Simulation summary

Compound, Space group, Case, Method, Remark, "Direct multiphonon hole capture cross-section at room temperature, charge state -2 [cm²]", "Direct multiphonon hole capture cross-section at 150 K, charge state -2 [cm²]", "Direct multiphonon hole capture cross-section at 450 K, charge state -2 [cm²]", Direct multiphonon hole capture coefficient at room temperature for the defect in charge state -2 [cm³/s], Activation energy of the hole capture cross section near 300 K for charge state -2 [eV]
anatase TiO2, I4_1/amd, "point defect V_Ti, M_tot = 1 μ_B at q = -1, M_tot = 0 μ_B at q = -2, metastable state at q = -2", HSE06 + one-dimensional multiphonon theory, "one charge is never the lowest (negative U); the host also self-traps holes; from an extrapolated curve; other routes probably dominate; such values missed their lab check badly, and real capture can be far faster", 5.9e-16, 8.5e-16, 5.7e-16, 5.6e-09, -0.01